DFT results

Q: What does SevenNet-l3i5 (machine-learned potential) give for SrAlGaGe2O8 (#143)?
A: The bulk modulus is 80 GPa.

Task: estimate the MACE-MPA-0 (machine-learned potential) result for Rb2TaCl6 (#225).
Answer: longitudinal speed of sound in a polycrystal 2.605 km/s, transverse speed of sound in a polycrystal 1.469 km/s and elastic Debye temperature 155.8 K

Task: estimate the SevenNet-0 (machine-learned potential) result for Y2Ni2Te (#187) (+2% biaxial strain in the (0001) plane).
Answer: lowest optical phonon at the zone centre (negative if imaginary) 83.64 cm⁻¹

Task: estimate the r2SCAN+rVV10 result for MgPd5 (#189).
Answer: volume 14.9 Å³ per atom

Q: What does r2SCAN+SOC give for orthorhombic indium vanadate (-1.6% uniaxial strain along [100])?
A: The calculated smallest direct gap is 3.631 eV.

Q: What does DFT-PBEsol give for Sn4ZnTe5 (#79)?
A: The volume is 29.5 Å³ per atom.

Task: estimate the DFT-r2SCAN result for FePt2 (#71).
Answer: lattice constant a 2.749 Å, lattice constant b 3.699 Å, lattice constant c 8.546 Å, density 17.05 g/cm³ and mean distance to the nearest neighbour 2.677 Å

Task: estimate the MACE-MPA-0 (machine-learned potential) result for Sc6As2PSb3 (#12).
Answer: volume 22.6 Å³ per atom

Q: What does DFT-r2SCAN give for SnIrF6 (#148) (on the lattice of PbIrF6)?
A: The density of states within about 0.2 eV of the Fermi level is 0.658 states/eV per atom, the spin polarisation near the Fermi level is -75.68 % and the largest spin moment on one atom is 0.465 μB.

Q: What does DFT-r2SCAN give for KAgAlF6 (C2) (remark: without LO-TO splitting)?
A: The highest zone-center phonon is 616 cm⁻¹.

Task: estimate the DFT-HSE06 result for MgCd2Se3 (#36) (+2% biaxial strain in the (001) plane).
Answer: calculated band gap 2.09 eV

Task: estimate the r2SCAN+SOC result for Ta3Nb2Mo (#65).
Answer: volume 17.5 Å³ per atom